Calculated properties

crystal  system  functional  remark  base-10 logarithm of the rate constant in s⁻¹ at 200 °C  base-10 logarithm of the rate constant in s⁻¹ at 300 °C  base-10 logarithm of the rate constant in s⁻¹ at 400 °C
H out-diffusion at the stepped Rh(211) surface  1.4 × 10¹⁴ H atoms/cm², from the preferred site 2.15–4.3 Å deep to the preferred subsurface site in the top 2.15 Å, tunneling not included  rev-vdW-DF2 + harmonic transition-state theory  this method missed its lab check  7.3  8.3  8.9
inward diffusion of C at the Al-terminated Al3Ta(110) surface  1.4 C atoms/nm², from its most stable site on the surface to that up to 2.15 Å deep  BEEF-vdW + harmonic transition-state theory on rescaled rev-vdW-DF2 geometries and vibrations  not checked against measurements  0.7  2.9  4.4